{"compound": "clean monoclinic HfO₂(1̄11) surface", "system": "C atom (bonded to 3 H and C; one of 2 alike) of intact adsorbed AlMe2(OiPr), surface coverage 0.76 nm⁻²", "method": "PBEsol ΔSCF on r2SCAN+rVV10 geometries", "remark": "not checked against measurements", "C 1s binding energy minus that of C bonded to 3 H and one C in gaseous AlMe2(OiPr) [eV]": -0.42}
{"compound": "bare (101̄0) face of AlN", "system": "C atom (bonded to 2 H and 2 C; one of 2 alike) of intact adsorbed Ru(EtCp)2, surface coverage 0.59 nm⁻²", "method": "PBEsol ΔSCF on r2SCAN+rVV10 geometries", "remark": "not checked against measurements; partly dissociated, with a bond stretched by over 18%", "core-level C 1s binding-energy shift (relative to C bonded to 2 H and 2 C in gaseous Ru(EtCp)2) [eV]": -0.16}
{"compound": "α-cristobalite SiO2(101) with 4.9 single silanols per nm²", "system": "C atom (in C10H18HfNO; bonded to H, 2 C and Hf; one of 5 alike) of the adsorbed product of the step O-Hf(C5H5)(NMe2)2* + iPrOH → O-Hf(C5H5)(NMe2)(OiPr)* + HNMe2 (earlier: HfCp(NMe2)3 binds at O-H and loses NMe2 as HNMe2), coverage 0.61 per nm²", "method": "r2SCAN ΔSCF on r2SCAN+rVV10 geometries", "remark": "not checked against measurements; the product may have lower forms", "C 1s core-level shift with respect to C bound to H, 2 C and Hf in gas-phase CpHf(NMe2)3 [eV]": 0.28}
{"compound": "pristine copper (111) substrate", "system": "C atom (bonded to 2 H and 2 C; one of 2 alike) of intact adsorbed BuPO3H2, surface coverage 0.67 nm⁻²", "method": "r2SCAN ΔSCF on r2SCAN+rVV10 geometries", "remark": "not checked against measurements", "core-level C 1s binding-energy shift (relative to C bonded to 2 H and 2 C in gaseous BuPO3H2, a mean over 2 such atoms, after adding the adsorbate-free surface's work function) [eV]": -1.20, "initial-state part of the C 1s shift (relative to C bonded to 2 H and 2 C in gaseous BuPO3H2, a mean over 2 such atoms, after adding the adsorbate-free surface's work function) [eV]": 0.55, "final-state (screening) part of the C 1s shift (relative to C bonded to 2 H and 2 C in gaseous BuPO3H2, a mean over 2 such atoms, after adding the adsorbate-free surface's work function) [eV]": -1.75}
{"compound": "diamond (carbon)", "system": "B–Al defect pair (B_C–Al_C), charge 0, atom: C with 3 C at 1.50 to 1.52 Å and 1 Al at 1.78 Å, 1.8 Å from the defect", "method": "PBEsol ΔSCF on r2SCAN geometries", "remark": "such values missed their lab check; one k-point can split like atoms by about 0.3 eV", "C 1s core-level shift relative to the perfect crystal [eV]": -2.08}
{"compound": "pristine tantalum (110) substrate", "system": "C atom (bonded to 2 C and N, and to Ta of the surface) of intact adsorbed aniline, surface coverage 0.81 nm⁻²", "method": "RPBE ΔSCF on r2SCAN+rVV10 geometries", "remark": "not checked against measurements", "core-level C 1s binding-energy shift (relative to C bonded to N and 2 C in gaseous aniline, after adding the adsorbate-free surface's work function) [eV]": -0.54}
{"compound": "Ru(0001), with a full layer of H in fcc hollows", "system": "C atom (bonded to 3 H, and to Ru of the surface) of intact adsorbed CH3, coverage 0.99 per nm²", "method": "PBEsol ΔSCF on r2SCAN+rVV10 geometries", "remark": "not checked against measurements; at best metastable, as a reacted form is lower", "XPS chemical shift of C 1s vs. C bonded to 4 H in CH₄(g) (adsorbate-free surface work function added) [eV]": -2.96}
{"compound": "bare monoclinic ZrO2(-111)", "system": "C atom (in C3H5O2; bonded to 3 H and C) of reacted EtCOOH (split into C3H5O2 (on Zr) and H (on O)), coverage 0.75 per nm²", "method": "PBEsol ΔSCF on r2SCAN+rVV10 geometries", "remark": "not checked against measurements; other products may be lower", "ΔEB(C 1s) vs. CH3CH2COOH(g) (C atom bonded to 3 H atoms and to C) [eV]": -0.89}
{"compound": "SiO₂ on the polar planes of SiC (4H polytype)", "system": "C atom (bonded to 4 Si at 1.87 to 1.97 Å; 3.1 Å from the defect's centre; 1.3 Å into the 4H-SiC from the interface at the Si face (0001) of 4H-SiC) at a C vacancy (charge +2; 3.8 Å into the 4H-SiC from the interface at the Si face (0001) of 4H-SiC) in a stack", "method": "r2SCAN ΔSCF on HSE06 geometries", "remark": "atoms' shifts narrowly missed their lab check; one small model of the interface", "ΔEB(C 1s) relative to the mean EB inside the 4H-SiC without the defect [eV]": 1.13}
{"compound": "bare W(110)", "system": "C atom (bonded to H, 2 C and Mg; one of 2 alike) of intact adsorbed MgCp2, coverage 0.88 per nm²", "method": "r2SCAN ΔSCF on r2SCAN+rVV10 geometries", "remark": "not checked against measurements; partly dissociated, with a bond stretched by over 18%", "core-level C 1s binding-energy shift (relative to C bonded to H, 2 C and Mg in gaseous MgCp2, after adding the adsorbate-free surface's work function) [eV]": -0.77, "initial-state part of the C 1s shift (relative to C bonded to H, 2 C and Mg in gaseous MgCp2, after adding the adsorbate-free surface's work function) [eV]": 1.68, "final-state (screening) part of the C 1s shift (relative to C bonded to H, 2 C and Mg in gaseous MgCp2, after adding the adsorbate-free surface's work function) [eV]": -2.45}
{"compound": "bare 2×2 adatom–rest-atom reconstructed (111) face of Si", "system": "C atom (in C2H4O2; bonded to 2 O and C, and to Si of the surface) of reacted acetic acid (inserted into a surface Si-Si bond), surface coverage 0.65 nm⁻²", "method": "HSE06 ΔSCF on r2SCAN+rVV10 geometries", "remark": "not checked against measurements; the real surface's full reconstruction is left out; other products may be lower", "C 1s binding energy shift relative to C bonded to 2 O and C in gas-phase AcOH [eV]": -3.71}